Simulation summary

Li2BaHfCl8 (C2/m)
functional: r2SCAN+rVV10
effective electron mass in the c direction: 1.9 m_0
electron effective mass m_e* along the b direction: 2.4 m_0
effective electron mass along a*: 14 m_0

SrTbCuTe3 (Cmcm)
functional: r2SCAN+rVV10
electron effective mass along the a axis: 0.28 m_0
effective electron mass in the c direction: 0.93 m_0
electron effective mass m_e* along the b direction: 0.94 m_0

ZnVO3 (Cmcm)
functional: r2SCAN+U
effective electron mass in the c direction: 1.5 m_0
electron effective mass along the a axis: 1.9 m_0
electron effective mass m_e* along the b direction: 8.0 m_0

KGaP2S7 (C2)
functional: r²SCAN
electron effective mass m_e* along the b direction: 1.5 m_0
conduction-band effective mass along the [101] axis: 2.1 m_0
electron effective mass at 17° from [10−1]: 8.9 m_0

CaBi2O4 (C2/m)
functional: r2SCAN+rVV10
electron eff. mass (15° off the (100) normal): 0.35 m_0
electron effective mass m_e* along the b direction: 0.48 m_0
effective mass m_n* for electrons 15° away from the c axis: 1.1 m_0

Tl2SrCaCl6 (R3)
functional: r2SCAN+rVV10
conduction-band effective mass parallel to the ab plane: 1.2 m_0
effective electron mass in the c direction: 0.70 m_0

Na3SrEu2Bi3 (Amm2)
functional: r2SCAN+rVV10
electron effective mass along the a axis: 0.077 m_0
electron effective mass m_e* along the b direction: 0.17 m_0
effective electron mass in the c direction: 0.20 m_0

VO2 (Pnma)
functional: r2SCAN+U
electron effective mass m_e* along the b direction: 2.4 m_0
effective electron mass in the c direction: 5.2 m_0
electron effective mass along the a axis: 10 m_0